{"formula": "Cd2Pb4I11Br", "sg": "#6", "xc": "r2SCAN+rVV10", "E_f [eV per atom]": -1.00}
{"formula": "Pb2SnS3", "sg": "#59", "xc": "LDA", "remark": "doubtful: it includes the strain energy of another functional's geometry", "E_f [eV per atom]": -0.55}
{"formula": "GeSn3TeSe3", "sg": "Imma", "case": "Imma order with 50% unlike pairs", "xc": "PBEsol", "E_f [eV per atom]": -0.32}
{"formula": "BaCa4Bi2O2", "sg": "#25", "xc": "SevenNet-0+D3(BJ) (machine-learned potential)", "E_f [eV per atom]": -1.81}
{"formula": "Sc5PdSn4", "sg": "P4/mmm", "xc": "PBEsol", "E_f [eV per atom]": -0.68}
{"formula": "Li2BaSiO4", "sg": "#121", "xc": "HSE06", "E_f [eV per atom]": -2.73}
{"formula": "Pb3Ge7", "sg": "I-4m2", "xc": "PBEsol", "E_f [eV per atom]": 0.18}
{"formula": "KHfTe2", "sg": "#160", "xc": "TPSS", "remark": "doubtful: it includes the strain energy of another functional's geometry", "E_f [eV per atom]": -0.89}
{"formula": "Cu2ZnI4", "sg": "#42", "xc": "MACE-MPA-0+D3(BJ) (machine-learned potential)", "E_f [eV per atom]": -0.56}
{"formula": "GdKSe2", "sg": "#166", "xc": "MACE-MPA-0 (machine-learned potential)", "E_f [eV per atom]": -1.79}
{"formula": "PdAgSn6", "sg": "#148", "xc": "PBEsol", "E_f [eV per atom]": -0.10}
{"formula": "V7Ge", "sg": "#200", "xc": "PBEsol", "E_f [eV per atom]": -0.21}